First-principles data

When Sr on La's site next to interstitial H in hexagonal La2O3 (space group P-3m1) (charge -1, spin 1/2, about Cs symmetry, nucleus: La with 7 O at 2.32 to 2.81 Å, 4.76 Å from the atom with the most spin) is calculated with HSE06 (remark: this charge is never the stable one; the isotropic part lacks core polarization), the ¹³⁹La A-tensor principal component (smallest in magnitude) is 19.1 MHz, the intermediate-magnitude principal value of the ¹³⁹La hyperfine tensor is 19.2 MHz and the eigenvalue of the ¹³⁹La hyperfine interaction tensor with the largest absolute value is 29.6 MHz.